| formula | space group | case | theory | remark | result | expt. |
|---|---|---|---|---|---|---|
| HfBaSi3O9 | P-6c2, #188 | biaxially strained by -0.8% in the (0001) plane | DFT (PBEsol) | - | electron effective mass 0.52 m_e | - |
| Sc2Ge2Te5 | P-3m1 | at 8 GPa | PBEsol0 | - | computed Eg 0.99 eV | - |
| InYN2 | P4/nmm, #129 | - | DFT (PBE) | - | a 3.443 Å; c 9.419 Å; density 6.892 g/cc; average nearest-neighbor distance ⟨dNN⟩ 2.307 Å | - |
| NiCoFe | P3m1, #156 | +3% uniaxial deformation along [0001] | DFT (PBEsol) | - | a 2.442 Å; c 6.280 Å; density 8.881 g/cc; average nearest-neighbor distance ⟨dNN⟩ 2.442 Å; shortest Ni nearest-neighbour distance 2.442 Å; distance from nickel to the furthest atom in its first coordination sphere 2.522 Å | - |
| AgCs2SbBr6 | I4/mmm, #139 | - | r2SCAN meta-GGA | - | computed Eg 0.99 eV | AgCs2SbBr6 (double perovskite, Fm-3m): band gap = 1.64 eV (indirect) |
| GaAlAsSb | P3m1 | +1.6% biaxial strain in the (0001) plane | r2SCAN meta-GGA | - | energy difference ΔE with respect to the unstrained lattice 5.951 meV per atom; direction-averaged in-plane stress σip (positive for tension) 2.302 GPa | - |
| InSc3N4 | R-3m, #166 | -1.5% uniaxial deformation along [0001] | DFT (PBEsol) | - | electron effective mass 0.42 m_e | - |
| Ru2GeSi | P2_1, #4 | biaxially strained by -3% in the (001) plane | SevenNet-l3i5+D3(BJ) (machine-learned potential) | - | energy difference ΔE with respect to the unstrained lattice 11.97 meV per atom; direction-averaged in-plane stress σip (positive for tension) -5.404 GPa | - |
| tetragonal CsO2 | I4/mmm | - | rSCAN | - | density of states N(E) averaged over approximately EF ± 0.2 eV 2.294 states/eV per atom; mean carrier speed at the Fermi energy 0.937 10⁵ m/s | - |
| Hf2ZrGeO8 | P2/m | -1% biaxial strain in the (001) plane | DFT (PBEsol) | - | computed Eg 2.61 eV | - |
| Hf2SrBaO6 | P4/mmm, #123 | - | r2SCAN meta-GGA | - | computed lowest direct bandgap 4.313 eV | - |
| YSc2B2N5 | Immm | - | rev-vdW-DF2 | doubtful: it includes the strain energy of another functional's geometry | formation energy per atom -0.58 eV per atom | - |